Computed values

compound  method  remark  log10 of the forward rate coefficient in s⁻¹ per surface site at 200 °C, for unit coverages of the reactants  log10 of the forward rate coefficient in s⁻¹ per surface site at 300 °C, for unit coverages of the reactants  log10 of the forward rate coefficient in s⁻¹ per surface site at 400 °C, for unit coverages of the reactants  common logarithm of the rate constant of the back reaction in s⁻¹ per site, at 300 °C and unit coverages
reaction CH2CHC(O)CHCHCCH* + O* → CHCHC(O)CHCHCCH* + OH* on the Mo(110) surface  harmonic transition-state theory on optB88-vdW//rev-vdW-DF2  the same calculation in rev-vdW-DF2 missed its lab check on barriers  -2.4  0.3  2.2  5.3